First-principles data

At the TASK level, an As dangling bond (backed by one Al, one Ga and one In) near the interface of Al₂O₃ on As-terminated In₀.₅Ga₀.₅As(001) (within In₀.₅Ga₀.₅As at 0.8 Å from interface 2, formed by Al₂O₃ and the lower In₀.₅Ga₀.₅As(001) surface terminated by arsenic) (remark: one site in one model; one charge is only metastable; the carrier is trapped on other atoms nearby; the same calculation in HSE06 failed its lab check on Si and SiC) shows a thermodynamic charge transition level ε(0/-1) referenced to the In₀.₅Ga₀.₅As valence band maximum of -0.15 eV.